Simulation summary

optB88-vdW gives a Mo atom occupying a vanadium lattice site (site 3 of 3) in trigonal HfV3In2C2 (P3m1, No. 156) (1 in every 12 substituted) (remark: doubtful: it includes the strain energy of another functional's geometry) a substitution energy of 0.49 eV.
DD-PBE0 gives orthorhombic ScNiAlO4 (Imma, No. 74) (remark: not the ground state) a calculated largest energy gap near the Fermi level of 4.517 eV, a calculated energy of the lowest unoccupied state relative to the highest occupied state of 4.517 eV and a largest local magnetic moment (spin contribution) of 1.706 μ_B.
PBEsol gives hexagonal Hf4C2SbAs (P-6m2, No. 187) a density of states N(E) averaged over approximately EF ± 0.4 eV of 0.414 states/eV per atom.
MS-PBEl predicts that a (110)-oriented surface of tetragonal Pt4Pd4Bi (I4/mmm, No. 139) (d_slab = 12.0 Å) has a workfunction of 5.30 eV.
optB88-vdW gives AlB2-type VB2 (P6/mmm, No. 191) a density of states N(E) averaged over approximately EF ± 0.4 eV of 0.404 states/eV per atom.
HSE06 predicts that an Au atom occupying a Pt lattice site (site 1 of 4) in tetragonal Pt9ZnIn2 (P4/mmm, No. 123) (1 in every 18 substituted) has a density of states N(E) averaged over approximately EF ± 0.4 eV of 0.553 states/eV per atom.
WC gives tetragonal Nb3Ag2 (I4/mmm, No. 139) (remark: doubtful: it includes the strain energy of another functional's geometry) an E_form of 0.09 eV/atom.
HSE06 gives PtCdAg3 (Cm) a density of states N(E) averaged over approximately EF ± 0.4 eV of 0.248 states/eV per atom and an energy relative to the composition-weighted average of PtAg4 and PtCd4 in their I4/m forms of -53.67 meV/atom.
PET-OMat-S (machine-learned potential) gives a (001)-oriented surface of tetragonal Au6CuIn2 (P4_2/mnm, No. 136) (d_slab = 6.0 Å) a surface energy per unit area of 0.80 J/m².
PBEsol gives a neutral In vacancy (site 6 of 6) in monoclinic ZnIn6GeN8 (Pm, No. 6) (32 atoms per supercell, pure elements as reference) a formation enthalpy of 6.19 eV.
PBEsol predicts that neutral antisite Zr on the Mg sublattice (site 1 of 5) in tetragonal CaMg14Zr (P4/mmm, No. 123) (32 atoms per supercell, pure elements as reference) has a formation enthalpy of 0.14 eV.
PET-MAD-S 1.6 (machine-learned potential) predicts that Pb substituting for Mg in MgSc4Ag2Zn (R-3m) (1 in 4) has a substitution energy of -0.88 eV.
revTPSS gives a neutral C vacancy in orthorhombic CrMn2C (Cmcm, No. 63) (simulation box of 24 atoms) a density of states N(E) averaged over approximately EF ± 0.4 eV of 0.978 states/eV per atom.
PET-MAD-S 1.6 (machine-learned potential) predicts that a (010)-oriented surface of monoclinic CuInSTe (Cc, No. 9) (d_slab = 4.1 Å) has a surface energy per unit area of 0.33 J/m².
LDA predicts that a Mg atom occupying an In lattice site in rocksalt InN (with 12.5% magnesium) has a calculated energy of the lowest unoccupied state relative to the highest occupied state of 0.000 eV.
r2SCAN+D3(BJ) gives HfTiS2Se2 (C2/m) an a-axis lattice constant of 13.45 angstrom, a length of lattice vector b of 3.587 angstrom and a length of lattice vector c of 6.212 angstrom.
r2SCAN predicts that triclinic IrPd2Ge4 (P-1, No. 2) has a density of states N(E) averaged over approximately EF ± 0.4 eV of 0.327 states/eV per atom.
r2SCAN gives a neutral Pd-on-Ge antisite in Pd4Ge (Cmmm) (30-atom cell) an avg. 1NN radial relaxation around the defect (+ outward, − inward) of 0.101 angstrom and a maximum displacement of a host atom from its unrelaxed position of 0.122 angstrom.
PBEsol gives a (10-10)-oriented surface of trigonal TaMo2N3 (P-31m, No. 162) (d_slab = 8.6 Å) a workfunction of 3.87 eV.
r2SCAN gives a (001)-oriented surface of cubic Sb5Se8 (F-43m, No. 216) (d_slab = 11.7 Å) an average nearest-neighbour interatomic distance of 2.618 angstrom, a film thickness (nucleus to nucleus) of 8.858 angstrom and a smallest interatomic separation of 2.600 angstrom.
LDA gives a (101)-oriented surface of tetragonal Cs2SeF4Cl2 (I4/m, No. 87) (d_slab = 11.6 Å) a CBM depth below vacuum of 3.25 eV.
PBEsol+U gives a Mn atom occupying a Fe lattice site in monoclinic H2FePO5 (C2/c, No. 15) (1 in every 4 substituted) (remark: not the ground state) a net spin magnetization integrated over the cell of 19 μ_B and a largest local magnetic moment (spin contribution) of 4.351 μ_B.
LDA (VWN) gives CrPdAu2 (P4/mmm) a density of states N(E) averaged over approximately EF ± 0.4 eV of 0.722 states/eV per atom, a near-EF spin polarization of 79.55 % and a largest local magnetic moment (spin contribution) of 3.489 μ_B.
OFR2 predicts that a (001)-oriented surface of monoclinic Ta2WGe3Si3 (C2, No. 5) (d_slab = 19.8 Å) has a workfunction of 4.17 eV.